Calculated properties

LiEuAsS$_{3}$ [P2$_{1}$/c] by r²SCAN => elastic stiffness constant C$_{46}$ 5.1 GPa
TaVTe$_{4}$ [P2/m] by r²SCAN+rVV10 => elastic stiffness constant C$_{44}$ 10.0 GPa, elastic stiffness constant C$_{55}$ 9.1 GPa, elastic stiffness constant C$_{66}$ 34.0 GPa, elastic stiffness constant C$_{15}$ 0.3 GPa, elastic stiffness constant C$_{25}$ -0.3 GPa, elastic stiffness constant C$_{35}$ 0.3 GPa
Y3PtGa3Si2 [P-62m] by r²SCAN => elastic stiffness constant C$_{11}$ 126 GPa, elastic stiffness constant C$_{12}$ 82.2 GPa, elastic stiffness constant C$_{13}$ 63.3 GPa, elastic stiffness constant C$_{33}$ 191 GPa, elastic stiffness constant C$_{44}$ 82.8 GPa
Sr$_{3}$Zn$_{2}$As$_{4}$ [C2/m] by r²SCAN+rVV10 => elastic stiffness constant C$_{11}$ 104 GPa, elastic stiffness constant C$_{12}$ 27.5 GPa, elastic stiffness constant C$_{13}$ 24.1 GPa, elastic stiffness constant C$_{22}$ 97.3 GPa, elastic stiffness constant C$_{23}$ 41.6 GPa, elastic stiffness constant C$_{33}$ 95.6 GPa
IrCu$_{3}$Al$_{6}$ [P3m1] by r²SCAN => elastic stiffness constant C$_{11}$ 240 GPa, elastic stiffness constant C$_{12}$ 88.0 GPa, elastic stiffness constant C$_{13}$ 49.9 GPa, elastic stiffness constant C$_{33}$ 317 GPa, elastic stiffness constant C$_{44}$ 77.8 GPa, elastic stiffness constant C$_{14}$ 6.3 GPa
HfPtGa$_{2}$ [Cmcm] by r²SCAN => elastic stiffness constant C$_{44}$ 51.3 GPa, elastic stiffness constant C$_{55}$ 99.7 GPa, elastic stiffness constant C$_{66}$ 58.9 GPa
ZrAuZnSn [Pmmm] by r²SCAN => elastic stiffness constant C$_{11}$ 180 GPa, elastic stiffness constant C$_{12}$ 94.1 GPa, elastic stiffness constant C$_{13}$ 77.8 GPa, elastic stiffness constant C$_{22}$ 184 GPa, elastic stiffness constant C$_{23}$ 94.4 GPa, elastic stiffness constant C$_{33}$ 161 GPa
Ta$_{6}$NbRu$_{5}$ [Immm] by r²SCAN => elastic stiffness constant C$_{44}$ 87.5 GPa, elastic stiffness constant C$_{55}$ 125 GPa, elastic stiffness constant C$_{66}$ 97.5 GPa
Y$_{5}$SnTe$_{5}$ [C2/m] by r²SCAN+rVV10 => elastic stiffness constant C$_{46}$ -0.1 GPa
Sr$_{3}$Te$_{4}$O$_{11}$ [P$\bar{1}$] by r²SCAN => elastic stiffness constant C$_{24}$ -6.6 GPa, elastic stiffness constant C$_{25}$ -3.3 GPa, elastic stiffness constant C$_{26}$ -9.1 GPa, elastic stiffness constant C$_{34}$ -1.0 GPa, elastic stiffness constant C$_{35}$ 10.2 GPa, elastic stiffness constant C$_{36}$ 0.9 GPa
La6Zn5Si [Cmmm] by r²SCAN => elastic stiffness constant C$_{44}$ 34.4 GPa, elastic stiffness constant C$_{55}$ 34.7 GPa, elastic stiffness constant C$_{66}$ 19.1 GPa
V$_{9}$O$_{22}$ [P2$_{1}$/m] by r²SCAN+U => elastic stiffness constant C$_{11}$ 137 GPa, elastic stiffness constant C$_{12}$ 75.8 GPa, elastic stiffness constant C$_{13}$ 19.7 GPa, elastic stiffness constant C$_{22}$ 268 GPa, elastic stiffness constant C$_{23}$ 43.5 GPa, elastic stiffness constant C$_{33}$ 86.6 GPa
lithium thiocyanate [Pnma] by r²SCAN => elastic stiffness constant C$_{44}$ 5.8 GPa, elastic stiffness constant C$_{55}$ 27.8 GPa, elastic stiffness constant C$_{66}$ 13.1 GPa
Zr$_{6}$C$_{5}$N [C2/m] by r²SCAN => elastic stiffness constant C$_{46}$ 6.1 GPa
C$_{7}$H$_{10}$B$_{2}$O$_{5}$ [P$\bar{1}$] by r²SCAN+rVV10 => elastic stiffness constant C$_{45}$ 6.0 GPa, elastic stiffness constant C$_{46}$ 4.1 GPa, elastic stiffness constant C$_{56}$ 5.5 GPa
CaV$_{2}$(PO$_{4}$)$_{3}$ [C2] by r²SCAN+U => elastic stiffness constant C$_{44}$ 46.1 GPa, elastic stiffness constant C$_{55}$ 57.9 GPa, elastic stiffness constant C$_{66}$ 62.4 GPa, elastic stiffness constant C$_{15}$ 5.3 GPa, elastic stiffness constant C$_{25}$ -4.4 GPa, elastic stiffness constant C$_{35}$ 2.6 GPa
Ir2CuB [Cmcm] by r²SCAN => elastic stiffness constant C$_{44}$ 121 GPa, elastic stiffness constant C$_{55}$ 102 GPa, elastic stiffness constant C$_{66}$ 122 GPa
Cu$_{6}$Zn [R$\bar{3}$] by r²SCAN => elastic stiffness constant C$_{15}$ -24.8 GPa
CdInPS [R3m] by r²SCAN+rVV10 => elastic stiffness constant C$_{11}$ 107 GPa, elastic stiffness constant C$_{12}$ 48.8 GPa, elastic stiffness constant C$_{13}$ 43.0 GPa, elastic stiffness constant C$_{33}$ 114 GPa, elastic stiffness constant C$_{44}$ 21.1 GPa, elastic stiffness constant C$_{14}$ -9.5 GPa
Nb$_{5}$Rh$_{4}$Ir [P4/mmm] by r²SCAN => elastic stiffness constant C$_{11}$ 397 GPa, elastic stiffness constant C$_{12}$ 138 GPa, elastic stiffness constant C$_{13}$ 182 GPa, elastic stiffness constant C$_{33}$ 405 GPa, elastic stiffness constant C$_{44}$ 112 GPa, elastic stiffness constant C$_{66}$ 32.5 GPa
Mn3OF5 [C2/m] by r²SCAN+U => elastic stiffness constant C$_{46}$ 11.6 GPa
BaAgSn [Imm2] by r²SCAN => elastic stiffness constant C$_{44}$ 23.9 GPa, elastic stiffness constant C$_{55}$ 32.4 GPa, elastic stiffness constant C$_{66}$ 20.6 GPa
C$_{30}$H$_{18}$O$_{6}$ [P$\bar{1}$] by r²SCAN+rVV10 => elastic stiffness constant C$_{44}$ 5.2 GPa, elastic stiffness constant C$_{55}$ 3.0 GPa, elastic stiffness constant C$_{66}$ 7.3 GPa, elastic stiffness constant C$_{14}$ 0.9 GPa, elastic stiffness constant C$_{15}$ 0.4 GPa, elastic stiffness constant C$_{16}$ -2.8 GPa
Y$_{2}$Cu$_{2}$Sn [Cmmm] by r²SCAN => elastic stiffness constant C$_{44}$ 35.5 GPa, elastic stiffness constant C$_{55}$ 20.6 GPa, elastic stiffness constant C$_{66}$ 48.8 GPa